First-principles data

Within WC, Zn4Mg4TeSSe6 (Cm) is found to have a hole effective mass (harmonic mean over directions) of 0.374 m_e.

Ni2CaSr7S12 (R32) was studied in DFT-r2SCAN, where its hole effective mass (harmonic mean over directions) equals 0.750 m_e and its mixing enthalpy with respect to R-3c Ca4NiS6 and R-3c Sr4NiS6 equals -11.31 meV per atom.

scandium orthotantalate (P21) was studied in DFT-r2SCAN (remark: doubtful), where its hole effective mass (harmonic mean over directions) equals 3.401 m_e.

Within revTPSS, SnPbHgO2Cl2 (Cm) is found to have a hole effective mass (harmonic mean over directions) of 1.200 m_e.

ZrPbO4 (I41/a) was studied in DFT-PBEsol, where its hole effective mass (harmonic mean over directions) equals 2.763 m_e, its VRH shear modulus G equals 38.66 GPa, its isotropic Young's modulus in the Voigt–Reuss–Hill (VRH) scheme equals 107.8 GPa, its C11 equals 341.5 GPa and its C12 equals 118.8 GPa.

Cu4Ge2Se5S (P1) was studied in DFT-HSE06, where its hole effective mass (harmonic mean over directions) equals 0.240 m_e and its mixing enthalpy with respect to Cc Cu2GeSe3 and Cc Cu2GeS3 equals 12.18 meV per atom.

A freestanding sheet of Bi5SbS3Te6 (Cm) (1-layer) was studied in rVV10, where its hole effective mass (harmonic mean over directions) equals 0.357 m_e.

Within GLLB-SC, ZrTl2Cl4Br2 (C2/m) is found to have a hole effective mass (harmonic mean over directions) of 1.835 m_e.

A freestanding sheet of WSSe (Pm) (2 ML) was studied in r2SCAN+D3(BJ), where its hole effective mass (harmonic mean over directions) equals 1.110 m_e.

Within rVV10, a freestanding sheet of Pt2HfS2Se4 (C2/m) (1-layer) is found to have a hole effective mass (harmonic mean over directions) of 0.855 m_e.

Within GAM, Rb2NaZrOF5 (I4mm) (remark: doubtful) is found to have a hole effective mass (harmonic mean over directions) of 3.733 m_e.

Within r2SCAN+D3(BJ), In2BeSiN4 (I-42m) is found to have a hole effective mass (harmonic mean over directions) of 0.447 m_e.